Computed values

| Compound | Symmetry | Theory | Lowest optical phonon frequency at Γ (imaginary shown as negative) [cm⁻¹] |
|---|---|---|---|
| 2H-WS2 | P63/mmc | LDA | 28.37 |
| hexagonal AgInSb2 | P-6m2, #187 | LDA | 38.14 |
| rhombohedral Fe2CoNi2 | R-3m, #166 | EAM (force field) | 69.55 |
| PbSnTi2O6 | P4/mmm | SevenNet-0 (machine-learned potential) | -208.5 |